First-principles data

Ca35WN12Te18 (space group P1) by r2SCANh -> calculated electronic band gap 1.4 eV